Simulation summary

Calculations on Hf6Nb43Ge23 [Pm, No. 6] with r2SCAN yield a magnetic moment per atom of 0.00 Bohr magnetons per atom. With r2SCAN, we obtain for Sc5Hg2B8 [P-3m1] a magnetic moment per atom of 0.00 Bohr magnetons per atom. Calculations on Zr3NiPt2 [Cmcm, No. 63] with r2SCAN yield a magnetic moment per atom of 0.00 Bohr magnetons per atom. Calculations on In2SCl4 [P-1] with r2SCAN+rVV10 yield a magnetic moment per atom of 0.00 Bohr magnetons per atom. With HSE06, we obtain for AgAlSi2O6 [C2/c, No. 15] a magnetic moment per atom of 0.00 Bohr magnetons per atom. With r2SCAN+rVV10, we obtain for Bi2V2WMoO14 [P-1, No. 2] a magnetic moment per atom of 0.00 Bohr magnetons per atom. Calculations on chromium diboride (CrB2) [I41/amd, No. 141] with r2SCAN yield a magnetic moment per atom of 0.66 Bohr magnetons per atom. With HSE06, we obtain for Ni2FeTaO6 [R3] a magnetic moment per atom of 0.10 Bohr magnetons per atom. Calculations on Cs4Rb2MgV2PoO8 [I-4, No. 82] with r2SCAN yield a magnetic moment per atom of 0.00 Bohr magnetons per atom. With HSE06+D3, we obtain for LuAlTe3 [Cmc21, No. 36] a magnetic moment per atom of 0.00 Bohr magnetons per atom. With r2SCAN+rVV10, we obtain for NaCa(BF4)(SO4) [I-4m2, No. 119] a magnetic moment per atom of 0.00 Bohr magnetons per atom. With r2SCAN+rVV10, we obtain for KSrIr3Si3 [P4/nmm, No. 129] a magnetic moment per atom of 0.00 Bohr magnetons per atom. Calculations on OsSeS [P213, No. 198] with r2SCAN+rVV10 yield a magnetic moment per atom of 0.00 Bohr magnetons per atom. With r2SCAN, we obtain for Ru2Ir3B3 [P-6m2] a magnetic moment per atom of 0.11 Bohr magnetons per atom. With r2SCAN, we obtain for ScCo3Al6Si2 [P6/mmm, No. 191] a magnetic moment per atom of 0.01 Bohr magnetons per atom. Calculations on TiCo6Al [Fm-3m, No. 225] with r2SCAN yield a magnetic moment per atom of 0.91 Bohr magnetons per atom. Calculations on Cu11Hg4Si5Te20 [I-42m, No. 121] with r2SCAN yield a magnetic moment per atom of 0.00 Bohr magnetons per atom. Calculations on silver hydrogen fluoride (AgHF2) [P4/mbm, No. 127] with r2SCAN yield a magnetic moment per atom of 0.00 Bohr magnetons per atom. Calculations on Pb6Cu2S7 [R-3] with r2SCAN yield a magnetic moment per atom of 0.00 Bohr magnetons per atom. With r2SCAN, we obtain for ScNiB4 [Cmmm] a magnetic moment per atom of 0.00 Bohr magnetons per atom. With r2SCAN+rVV10, we obtain for HgTa2S4 [P1, No. 1] a magnetic moment per atom of 0.00 Bohr magnetons per atom. Calculations on LaBiOSe2 [P4/nmm, No. 129] with optB86b-vdW yield a magnetic moment per atom of 0.00 Bohr magnetons per atom. Calculations on zinc silicon nitride (ZnSiN2) [P41212, No. 92] with r2SCAN yield a magnetic moment per atom of 0.00 Bohr magnetons per atom. Calculations on CaGeB2O6 [C2/c, No. 15] with r2SCAN yield a magnetic moment per atom of 0.00 Bohr magnetons per atom.